Calculated properties

According to r2SCAN+D3(BJ), B substituting for C (site 4 of 7) in Hf4Zr3C7 [Cm] (1 in 21) (remark: doubtful: it includes the strain energy of another functional's geometry) has a substitution energy of 1.35 eV.
According to HSE, a Bi<sub>Ge</sub> center (site 1 of 5) in triclinic Sn<sub>4</sub>Si<sub>4</sub>C<sub>3</sub>Ge<sub>5</sub> [P1] (substituted fraction x = 1/10) has a substitution energy of 1.70 eV.
According to BEEF-vdW, a Ba<sub>La</sub> center in tetragonal LaNiGa<sub>3</sub> [I4mm] (substituted fraction x = 1/5) has a substitution energy of 1.26 eV.
At the rVV10 level, Ge substituting for In (site 3 of 3) in In3GaSe4 [Cm] (1 in 12) (remark: doubtful: it relaxed to a cell whose proportions differ from the given one's by over 8%) shows a substitution energy of 1.05 eV.
At the GGA-PBEsol level, a W<sub>Ti</sub> center in trigonal TiNbAlC [P-3m1] (substituted fraction x = 1/8) (remark: doubtful) shows a substitution energy of 0.71 eV.
According to GGA-PBEsol, an O<sub>N</sub> center (site 3 of 4) in monoclinic Hf<sub>5</sub>Zr<sub>2</sub>C<sub>3</sub>N<sub>4</sub> [Cm] (substituted fraction x = 1/12) has a substitution energy of -1.51 eV.
According to BEEF-vdW, a Li<sub>Cu</sub> center (site 2 of 3) in orthorhombic Ca<sub>2</sub>MgCu<sub>4</sub>Ga<sub>3</sub> [C222] (substituted fraction x = 1/12) has a substitution energy of 0.04 eV.
According to GGA-PBEsol, a B<sub>C</sub> center (next to 3 Hf and 3 W) in rhombohedral Hf<sub>2</sub>Nb<sub>2</sub>WC<sub>5</sub> [R3m] (substituted fraction x = 1/20) has a substitution energy of 0.12 eV.
At the HSE level, a Co<sub>Cu</sub> center (site 2 of 3) in orthorhombic Ca<sub>2</sub>Cu<sub>4</sub>AlGe<sub>3</sub> [C222] (substituted fraction x = 1/12) shows a substitution energy of -0.24 eV.
According to MACE-MPA-0 (machine-learned potential), a Cd<sub>Ga</sub> center in tetragonal Ag<sub>2</sub>GaBO<sub>4</sub> [I-4] (substituted fraction x = 1/5) has a substitution energy of 2.43 eV.
At the HSE level, an Al<sub>Si</sub> center in tetragonal Mg<sub>3</sub>Si<sub>2</sub> [P4/mbm] (substituted fraction x = 1/16) shows a substitution energy of 0.32 eV.
According to MS0, a Co<sub>Hf</sub> center (10-fold site) in tetragonal Hf<sub>3</sub>Te<sub>2</sub> [I4/mmm] (substituted fraction x = 1/15) (remark: doubtful: it includes the strain energy of another functional's geometry) has a substitution energy of 0.38 eV.
At the r2SCAN+SOC level, a Ru<sub>Ir</sub> center in orthorhombic CaIrPtSi<sub>2</sub> [Cmme] (substituted fraction x = 1/6) (remark: doubtful: it includes the strain energy of another functional's geometry) shows a substitution energy of 0.47 eV.
At the HSE level, a Si<sub>Ge</sub> center (site 5 of 6) in monoclinic germanium disulfide [Pc] (substituted fraction x = 1/12) (remark: doubtful: it includes the strain energy of another functional's geometry) shows a substitution energy of -0.99 eV.
According to HSE, a Si<sub>Ge</sub> center in hexagonal BaNi<sub>2</sub>Ge [P6<sub>3</sub>/mmc] (substituted fraction x = 1/8) has a substitution energy of -0.17 eV.
According to HSE, an I<sub>Te</sub> center (next to 3 Pd) in trigonal HfPdTe<sub>4</sub> [P-3m1] (substituted fraction x = 1/16) (remark: doubtful: it includes the strain energy of another functional's geometry) has a substitution energy of 0.37 eV.
At the PET-OMAD-S (machine-learned potential) level, a Pb<sub>In</sub> center (5-fold site) in tetragonal SrMgIn<sub>3</sub> [I-4m2] (substituted fraction x = 1/15) shows a substitution energy of 0.25 eV.
At the GGA-PBEsol level, an Ir<sub>Co</sub> center in tetragonal CoNi<sub>2</sub>Zn [I4/mmm] (substituted fraction x = 1/8) shows a substitution energy of 0.09 eV.
According to DFT-LDA, Se substituting for As (next to 2 Al and 2 Ga) in Ga3AlAs4 [P-4m2] (1 in 16) (remark: doubtful: it includes the strain energy of another functional's geometry) has a substitution energy of 0.31 eV.
According to MACE-MPA-0 (machine-learned potential), O substituting for N (site 1 of 8) in ScInAl2N4 [P3m1] (1 in 32) has a substitution energy of -2.98 eV.
According to BEEF-vdW, a Zr<sub>Ti</sub> center in tetragonal Ti<sub>2</sub>Ga [I4/mmm] (substituted fraction x = 1/18) (remark: doubtful: it includes the strain energy of another functional's geometry) has a substitution energy of 0.26 eV.
At the HSE level, a Bi<sub>Zr</sub> center (site 2 of 2) in triclinic CaSc<sub>2</sub>Zr<sub>3</sub>N<sub>6</sub> [P-1] (substituted fraction x = 1/9) (remark: doubtful: it includes the strain energy of another functional's geometry) shows a substitution energy of 6.99 eV.
According to r2SCAN-L, a Te<sub>Sb</sub> center (site 2 of 3) in trigonal SbS [P-3m1] (substituted fraction x = 1/18) (remark: doubtful: it includes the strain energy of another functional's geometry) has a substitution energy of 0.57 eV.
At the r2SCAN+rVV10 level, a Cd<sub>In</sub> center in cubic double perovskite Cs<sub>2</sub>KInCl<sub>6</sub> (substituted fraction x = 1/4) shows a substitution energy of 2.80 eV.